Relaxed structures from a DFT study of atomic Cl adsorbed on Si-terminated tetragonal WSi2(112) precovered with 4.8 Cl per nm²

They can include metastable forms and reference structures, such as a clean host or a free molecule. Learned potentials proposed many of the starting structures, and made any amorphous part.

A slab (Cl7Si60W24), relaxed in rev-vdW-DF2 with the first 48 atoms held:
91
Lattice="12.8777 0 0 -3.2607 9.6582 0 0 0 25" pbc="T T F"
Si 3.079 3.092 6
Si 9.518 3.092 6
Si -0.154 6.311 6
Si 6.285 6.311 6
Si 3.051 9.531 6
Si 9.49 9.531 6
Si 5.51 2.3 6.67
Si 11.949 2.3 6.67
Si 2.276 5.519 6.67
Si 8.715 5.519 6.67
Si -0.957 8.739 6.67
Si 5.482 8.739 6.67
W 1.479 1.485 7.322
W 7.918 1.485 7.322
W 4.685 4.705 7.322
W 11.124 4.705 7.322
W 1.451 7.924 7.322
W 7.89 7.924 7.322
Si 3.887 0.671 7.973
Si 10.326 0.671 7.973
Si 0.654 3.89 7.973
Si 7.093 3.89 7.973
Si 3.86 7.109 7.973
Si 10.299 7.109 7.973
Si 3.085 3.098 8.643
Si 9.524 3.098 8.643
Si -0.148 6.317 8.643
Si 6.29 6.317 8.643
Si 3.057 9.537 8.643
Si 9.496 9.537 8.643
W 5.493 2.283 9.294
W 11.932 2.283 9.294
W 2.26 5.503 9.294
W 8.699 5.503 9.294
W -0.973 8.722 9.294
W 5.465 8.722 9.294
Si 1.462 1.468 9.946
Si 7.901 1.468 9.946
Si 4.668 4.688 9.946
Si 11.107 4.688 9.946
Si 1.435 7.907 9.946
Si 7.874 7.907 9.946
Si 3.893 0.676 10.616
Si 10.332 0.676 10.616
Si 0.66 3.896 10.616
Si 7.099 3.896 10.616
Si 3.866 7.115 10.616
Si 10.304 7.115 10.616
W 3.051 9.528 11.25
W 3.084 3.094 11.261
W 9.528 3.089 11.254
W -0.154 6.312 11.256
W 6.279 6.318 11.28
W 9.489 9.537 11.261
Si 5.514 2.304 11.872
Si 11.943 2.295 11.878
Si 2.273 5.505 11.883
Si 8.714 5.534 11.872
Si -0.953 8.738 11.868
Si 5.472 8.725 12.028
Si 7.884 7.934 12.74
Si 7.906 1.447 12.766
Si 1.462 1.462 12.774
Si 4.674 4.677 12.802
Si 11.113 4.677 12.757
Si 1.411 7.898 12.792
W 3.9 0.69 13.136
W 0.672 3.905 13.138
W 7.119 3.901 13.137
W 10.331 7.124 13.141
W 10.391 0.738 13.189
W 3.832 7.112 13.179
Si 9.493 3.061 13.836
Si 3.01 9.513 13.849
Si 3.051 3.048 13.87
Si 6.407 6.225 13.864
Si -0.196 6.271 13.863
Si 9.498 9.478 13.855
Si -0.777 2.314 14.491
Si 5.632 2.264 14.479
Si 8.967 5.411 14.497
Si 2.269 5.561 14.505
Si -0.9 8.785 14.481
Si 5.087 7.765 15.154
Cl 6.304 9.575 15.459
Cl 5.62 2.279 16.568
Cl 12.019 2.278 16.577
Cl 2.067 5.432 16.58
Cl 8.873 5.426 16.582
Cl -0.898 8.749 16.567
Cl 4.986 7.237 17.136

A slab (Cl7Si60W24), relaxed in rev-vdW-DF2 with the first 48 atoms held:
91
Lattice="12.8777 0 0 -3.2607 9.6582 0 0 0 25" pbc="T T F"
Si 3.079 3.092 6
Si 9.518 3.092 6
Si -0.154 6.311 6
Si 6.285 6.311 6
Si 3.051 9.531 6
Si 9.49 9.531 6
Si 5.51 2.3 6.67
Si 11.949 2.3 6.67
Si 2.276 5.519 6.67
Si 8.715 5.519 6.67
Si -0.957 8.739 6.67
Si 5.482 8.739 6.67
W 1.479 1.485 7.322
W 7.918 1.485 7.322
W 4.685 4.705 7.322
W 11.124 4.705 7.322
W 1.451 7.924 7.322
W 7.89 7.924 7.322
Si 3.887 0.671 7.973
Si 10.326 0.671 7.973
Si 0.654 3.89 7.973
Si 7.093 3.89 7.973
Si 3.86 7.109 7.973
Si 10.299 7.109 7.973
Si 3.085 3.098 8.643
Si 9.524 3.098 8.643
Si -0.148 6.317 8.643
Si 6.29 6.317 8.643
Si 3.057 9.537 8.643
Si 9.496 9.537 8.643
W 5.493 2.283 9.294
W 11.932 2.283 9.294
W 2.26 5.503 9.294
W 8.699 5.503 9.294
W -0.973 8.722 9.294
W 5.465 8.722 9.294
Si 1.462 1.468 9.946
Si 7.901 1.468 9.946
Si 4.668 4.688 9.946
Si 11.107 4.688 9.946
Si 1.435 7.907 9.946
Si 7.874 7.907 9.946
Si 3.893 0.676 10.616
Si 10.332 0.676 10.616
Si 0.66 3.896 10.616
Si 7.099 3.896 10.616
Si 3.866 7.115 10.616
Si 10.304 7.115 10.616
W 9.489 9.528 11.25
W 3.089 3.09 11.255
W 9.522 3.094 11.261
W -0.16 6.318 11.28
W 6.285 6.312 11.255
W 3.05 9.536 11.26
Si 5.504 2.294 11.878
Si 11.953 2.304 11.871
Si 2.274 5.534 11.872
Si 8.711 5.505 11.882
Si 5.484 8.739 11.867
Si -0.967 8.724 12.029
Si 1.447 7.934 12.74
Si 1.466 1.447 12.77
Si 7.9 1.462 12.777
Si 4.674 4.678 12.755
Si 11.111 4.678 12.801
Si 7.848 7.899 12.791
W 10.339 0.691 13.136
W 0.679 3.901 13.136
W 7.111 3.905 13.138
W 3.892 7.124 13.142
W 3.953 0.738 13.189
W 10.269 7.114 13.179
Si 3.054 3.062 13.836
Si 9.49 3.049 13.87
Si -0.032 6.224 13.864
Si 6.244 6.269 13.863
Si 3.06 9.477 13.855
Si 9.448 9.515 13.851
Si 5.663 2.314 14.491
Si 12.061 2.273 14.478
Si 2.529 5.41 14.497
Si 8.71 5.559 14.506
Si 5.548 8.777 14.48
Si -1.35 7.764 15.152
Cl -0.131 9.573 15.459
Cl 5.588 2.271 16.577
Cl 12.053 2.29 16.567
Cl 2.427 5.427 16.582
Cl 8.509 5.427 16.581
Cl 5.548 8.745 16.567
Cl -1.455 7.239 17.135

A slab (Cl7Si60W24), relaxed in rev-vdW-DF2 with the first 48 atoms held:
91
Lattice="12.8777 0 0 -3.2607 9.6582 0 0 0 25" pbc="T T F"
Si 3.079 3.092 6
Si 9.518 3.092 6
Si -0.154 6.311 6
Si 6.285 6.311 6
Si 3.051 9.531 6
Si 9.49 9.531 6
Si 5.51 2.3 6.67
Si 11.949 2.3 6.67
Si 2.276 5.519 6.67
Si 8.715 5.519 6.67
Si -0.957 8.739 6.67
Si 5.482 8.739 6.67
W 1.479 1.485 7.322
W 7.918 1.485 7.322
W 4.685 4.705 7.322
W 11.124 4.705 7.322
W 1.451 7.924 7.322
W 7.89 7.924 7.322
Si 3.887 0.671 7.973
Si 10.326 0.671 7.973
Si 0.654 3.89 7.973
Si 7.093 3.89 7.973
Si 3.86 7.109 7.973
Si 10.299 7.109 7.973
Si 3.085 3.098 8.643
Si 9.524 3.098 8.643
Si -0.148 6.317 8.643
Si 6.29 6.317 8.643
Si 3.057 9.537 8.643
Si 9.496 9.537 8.643
W 5.493 2.283 9.294
W 11.932 2.283 9.294
W 2.26 5.503 9.294
W 8.699 5.503 9.294
W -0.973 8.722 9.294
W 5.465 8.722 9.294
Si 1.462 1.468 9.946
Si 7.901 1.468 9.946
Si 4.668 4.688 9.946
Si 11.107 4.688 9.946
Si 1.435 7.907 9.946
Si 7.874 7.907 9.946
Si 3.893 0.676 10.616
Si 10.332 0.676 10.616
Si 0.66 3.896 10.616
Si 7.099 3.896 10.616
Si 3.866 7.115 10.616
Si 10.304 7.115 10.616
W 9.485 9.529 11.249
W 3.075 3.099 11.259
W 9.526 3.088 11.278
W -0.152 6.312 11.262
W 6.285 6.319 11.254
W 3.052 9.536 11.259
Si 5.514 2.299 11.869
Si 2.268 5.517 11.879
Si 8.728 5.516 11.871
Si 5.464 8.735 11.879
Si -0.958 8.753 11.87
Si 11.937 2.289 12.027
Si 11.138 4.701 12.739
Si 1.443 1.471 12.795
Si 7.89 1.477 12.788
Si 4.653 4.685 12.77
Si 1.42 7.908 12.786
Si 7.86 7.901 12.759
W 3.915 0.688 13.139
W 7.097 3.917 13.135
W 3.872 7.13 13.137
W 10.307 7.141 13.142
W 10.325 0.644 13.179
W 0.723 3.954 13.189
Si 3.076 3.053 13.85
Si 6.211 6.285 13.85
Si 9.431 3.218 13.862
Si -0.213 6.32 13.858
Si 3.005 9.509 13.864
Si 9.477 9.502 13.854
Si 5.513 2.4 14.483
Si 2.31 5.644 14.491
Si 8.591 5.754 14.486
Si 5.465 8.796 14.505
Si -0.954 8.851 14.488
Si 10.982 1.9 15.151
Cl -0.098 3.134 15.459
Cl 5.527 2.354 16.57
Cl 2.263 5.581 16.578
Cl 8.635 5.697 16.572
Cl 5.339 8.575 16.578
Cl -1.003 8.839 16.576
Cl 10.459 1.796 17.134

A slab (Cl7Si60W24), relaxed in rev-vdW-DF2 with the first 48 atoms held:
91
Lattice="12.8777 0 0 -3.2607 9.6582 0 0 0 25" pbc="T T F"
Si 3.079 3.092 6
Si 9.518 3.092 6
Si -0.154 6.311 6
Si 6.285 6.311 6
Si 3.051 9.531 6
Si 9.49 9.531 6
Si 5.51 2.3 6.67
Si 11.949 2.3 6.67
Si 2.276 5.519 6.67
Si 8.715 5.519 6.67
Si -0.957 8.739 6.67
Si 5.482 8.739 6.67
W 1.479 1.485 7.322
W 7.918 1.485 7.322
W 4.685 4.705 7.322
W 11.124 4.705 7.322
W 1.451 7.924 7.322
W 7.89 7.924 7.322
Si 3.887 0.671 7.973
Si 10.326 0.671 7.973
Si 0.654 3.89 7.973
Si 7.093 3.89 7.973
Si 3.86 7.109 7.973
Si 10.299 7.109 7.973
Si 3.085 3.098 8.643
Si 9.524 3.098 8.643
Si -0.148 6.317 8.643
Si 6.29 6.317 8.643
Si 3.057 9.537 8.643
Si 9.496 9.537 8.643
W 5.493 2.283 9.294
W 11.932 2.283 9.294
W 2.26 5.503 9.294
W 8.699 5.503 9.294
W -0.973 8.722 9.294
W 5.465 8.722 9.294
Si 1.462 1.468 9.946
Si 7.901 1.468 9.946
Si 4.668 4.688 9.946
Si 11.107 4.688 9.946
Si 1.435 7.907 9.946
Si 7.874 7.907 9.946
Si 3.893 0.676 10.616
Si 10.332 0.676 10.616
Si 0.66 3.896 10.616
Si 7.099 3.896 10.616
Si 3.866 7.115 10.616
Si 10.304 7.115 10.616
W 9.512 3.091 11.249
W 3.08 3.097 11.259
W -0.158 6.318 11.259
W 6.293 6.307 11.278
W 3.052 9.539 11.253
W 9.492 9.532 11.262
Si 5.492 2.296 11.879
Si 11.947 2.315 11.87
Si 2.281 5.518 11.869
Si -0.965 8.736 11.879
Si 5.494 8.736 11.871
Si 8.704 5.508 12.027
Si 7.905 7.92 12.739
Si 1.448 1.469 12.786
Si 7.888 1.463 12.759
Si 4.657 4.697 12.787
Si 11.087 4.69 12.796
Si 1.42 7.904 12.77
W 3.899 0.691 13.137
W 10.334 0.702 13.142
W 0.682 3.908 13.139
W 3.864 7.137 13.135
W 7.092 3.864 13.179
W 10.368 7.173 13.189
Si -0.157 6.273 13.85
Si 2.978 9.505 13.85
Si 3.033 3.07 13.864
Si 9.504 3.063 13.855
Si 6.197 6.438 13.862
Si 9.431 9.54 13.858
Si 5.491 2.36 14.505
Si 11.953 2.411 14.488
Si 2.28 5.62 14.483
Si -0.923 8.863 14.491
Si 5.356 8.974 14.486
Si 7.749 5.119 15.151
Cl 9.546 6.354 15.459
Cl 5.365 2.138 16.578
Cl 11.903 2.4 16.576
Cl 2.293 5.574 16.57
Cl -0.971 8.801 16.578
Cl 5.401 8.918 16.572
Cl 7.227 5.014 17.134

A slab (Cl6Si60W24), relaxed in rev-vdW-DF2 with the first 48 atoms held:
90
Lattice="12.8777 0 0 -3.2607 9.6582 0 0 0 25" pbc="T T F"
Si 3.079 3.092 6
Si 9.518 3.092 6
Si -0.154 6.311 6
Si 6.285 6.311 6
Si 3.051 9.531 6
Si 9.49 9.531 6
Si 5.51 2.3 6.67
Si 11.949 2.3 6.67
Si 2.276 5.519 6.67
Si 8.715 5.519 6.67
Si -0.957 8.739 6.67
Si 5.482 8.739 6.67
W 1.479 1.485 7.322
W 7.918 1.485 7.322
W 4.685 4.705 7.322
W 11.124 4.705 7.322
W 1.451 7.924 7.322
W 7.89 7.924 7.322
Si 3.887 0.671 7.973
Si 10.326 0.671 7.973
Si 0.654 3.89 7.973
Si 7.093 3.89 7.973
Si 3.86 7.109 7.973
Si 10.299 7.109 7.973
Si 3.085 3.098 8.643
Si 9.524 3.098 8.643
Si -0.148 6.317 8.643
Si 6.29 6.317 8.643
Si 3.057 9.537 8.643
Si 9.496 9.537 8.643
W 5.493 2.283 9.294
W 11.932 2.283 9.294
W 2.26 5.503 9.294
W 8.699 5.503 9.294
W -0.973 8.722 9.294
W 5.465 8.722 9.294
Si 1.462 1.468 9.946
Si 7.901 1.468 9.946
Si 4.668 4.688 9.946
Si 11.107 4.688 9.946
Si 1.435 7.907 9.946
Si 7.874 7.907 9.946
Si 3.893 0.676 10.616
Si 10.332 0.676 10.616
Si 0.66 3.896 10.616
Si 7.099 3.896 10.616
Si 3.866 7.115 10.616
Si 10.304 7.115 10.616
W 3.083 3.098 11.256
W 9.521 3.097 11.256
W -0.151 6.317 11.256
W 6.288 6.317 11.256
W 3.055 9.536 11.256
W 9.494 9.536 11.257
Si 5.509 2.302 11.877
Si 11.948 2.302 11.877
Si 2.276 5.521 11.877
Si 8.715 5.521 11.877
Si -0.957 8.741 11.877
Si 5.481 8.741 11.877
Si 1.452 1.461 12.795
Si 7.891 1.461 12.795
Si 4.658 4.68 12.795
Si 11.097 4.68 12.795
Si 1.424 7.9 12.795
Si 7.863 7.9 12.795
W 3.908 0.693 13.145
W 10.346 0.693 13.146
W 0.674 3.912 13.145
W 7.113 3.912 13.146
W 3.88 7.132 13.145
W 10.319 7.132 13.146
Si 3.042 3.057 13.872
Si 9.481 3.057 13.872
Si -0.191 6.276 13.871
Si 6.247 6.276 13.872
Si 3.014 9.496 13.871
Si 9.453 9.496 13.872
Si 5.557 2.353 14.492
Si 11.998 2.351 14.492
Si 2.323 5.573 14.492
Si 8.761 5.574 14.492
Si -0.909 8.792 14.492
Si 5.53 8.792 14.492
Cl 5.529 2.328 16.576
Cl 11.975 2.323 16.576
Cl 2.297 5.549 16.576
Cl 8.733 5.552 16.576
Cl -0.931 8.769 16.576
Cl 5.502 8.768 16.576
